{"compound": "hydroxylated (001) surface of monoclinic HfO2 with 7.6 bridging OH groups per nm²", "system": "surface Hf atom (bonded to 5 O, and to F of the adsorbate; 1.3 Å below the adsorbate-free surface's top heavy atom) beside reacted NF3 (split into NO (with O from the slab, on O) and 3 × F (on Hf)), surface concentration Γ = 0.95 nm⁻²", "method": "r²SCAN on r²SCAN+rVV10 geometries", "remark": "other products may be lower", "net Bader charge of the hafnium atom in the ground state [e]": 2.61, "atoms-in-molecules (AIM) charge on Hf with the core vacancy present and its charge counted [e]": 2.77}
{"compound": "hydroxylated hexagonal La2O3(0001), with 10.0 OH per nm²", "system": "Hf atom (in C7H11HfN; bonded to N and 5 C, and to 2 O of the surface) of the adsorbed product of the step O-H* + O-Hf(C5H5)(NMe2)2* → (O)2Hf(C5H5)(NMe2)* + HNMe2 (earlier: HfCp(NMe2)3 binds at O-H and loses NMe2 as HNMe2), coverage 0.83 per nm²", "method": "r²SCAN on r²SCAN+rVV10 geometries", "remark": "one of several forms of this termination; the surface is metastable, as it has a lower form; the product may have lower forms", "net Bader charge of the hafnium atom in the ground state [e]": 2.32}
{"compound": "pristine CoSi2(111) terminated by a complete Si–Co–Si triple layer", "system": "Hf atom (in HfI3; bonded to 3 I, and to 4 Si and 3 Co of the surface) of reacted HfI4 (split into HfI3 (on Co and Si) and I (on Co and Si)), surface concentration Γ = 0.91 nm⁻²", "method": "r²SCAN on r²SCAN+rVV10 geometries", "remark": "other products may be lower", "net Bader charge of the hafnium atom in the ground state [e]": 1.79, "atoms-in-molecules (AIM) charge on Hf with the core vacancy present and its charge counted [e]": 1.37, "adsorbate's uptake of Bader electrons in response to core ionisation (overstates the charge transfer)": 1.25}
{"compound": "hexagonal niobium(III) nitride (NbN)", "space_group": "P-6m2, #187", "system": "vacancy-assisted hafnium migration, substituting for Nb, as a complex with a vacant Nb site", "method": "DFT-r2SCAN", "Bader charge on Hf at the saddle point [e]": 1.99, "local magnetic moment on Hf in the transition state [μ_B]": 0.04, "relaxation volume at the saddle point [Å³]": -0.4, "nearest hafnium-nitrogen distance at the transition state [Å]": 2.21}